First-principles data

AlInScN3 (Cm, no. 8), -2.4% biaxial strain in the (001) plane by PET-OMAD-S (machine-learned potential) -> energy relative to the unstrained cell 12.01 meV/atom, mean in-plane stress, positive in tension -6.383 GPa
β-cristobalite silica (I-42d, no. 122), +1% biaxial strain in the (001) plane by Vashishta (force field) -> energy relative to the unstrained cell 0.361 meV/atom, mean in-plane stress, positive in tension 0.397 GPa
ordered Si0.5Ge0.5 (R-3m, no. 166), -2% biaxial strain in the (0001) plane by Tersoff (force field) -> energy relative to the unstrained cell 10.97 meV/atom, mean in-plane stress, positive in tension -4.235 GPa
GeBi2Te4 (R-3m), -2% biaxial strain in the (0001) plane by DFT-LDA -> energy relative to the unstrained cell 6.225 meV/atom, mean in-plane stress, positive in tension -1.623 GPa
4H-SrMnO3 (P63/mmc), +1.6% uniaxial strain along [1-100] by CHGNet 0.3.0 (machine-learned potential) (remark: not the ground state) -> energy relative to the unstrained cell 1.176 meV/atom, uniaxial stress, positive in tension 1.962 GPa
Ni3CoGe2Si2 (Pmm2, no. 25), -1.2% uniaxial strain along [010] by r2SCAN meta-GGA (remark: doubtful: the k-mesh, or the interpolation on it, may be too coarse) -> energy relative to the unstrained cell 0.143 meV/atom
ordered Mg0.5Zn0.5HfO3 (R3, no. 146), -2.4% biaxial strain in the (0001) plane, other dimensions held by DFT (PBEsol) -> energy relative to the unstrained cell 20.55 meV/atom, mean in-plane stress, positive in tension -12.24 GPa
ordered Ba0.5Sr0.5ZrO3 (Amm2, no. 38), -1.5% biaxial strain in the (001) plane, other dimensions held by MACE-MPA-0 (machine-learned potential) -> energy relative to the unstrained cell 7.890 meV/atom, mean in-plane stress, positive in tension -5.770 GPa
ordered Ba0.5Sr0.5TiO3 (P4/mmm, no. 123), -3% biaxial strain in the (110) plane by PET-MAD-S 1.6 (machine-learned potential) -> energy relative to the unstrained cell 27.44 meV/atom, mean in-plane stress, positive in tension -12.52 GPa
tungsten sulfoselenide (WSeS), atomically thin sheet, +2.25% uniaxial strain along a shortest lattice vector by PET-MAD-S 1.6 (machine-learned potential) -> energy relative to the unstrained cell 5.845 meV/atom, uniaxial stress, positive in tension 2.703 N/m
ordered Si0.5Ge0.25Sn0.25 (P3m1, no. 156), -4.5% biaxial strain in the (0001) plane, other dimensions held by PET-OMat-S (machine-learned potential) -> energy relative to the unstrained cell 39.90 meV/atom, mean in-plane stress, positive in tension -6.486 GPa
ordered MoS0.5Se1.5, atomically thin sheet, +4% uniaxial strain along a shortest lattice vector by GFN1-xTB (tight binding) -> energy relative to the unstrained cell 10.87 meV/atom, uniaxial stress, positive in tension 2.585 N/m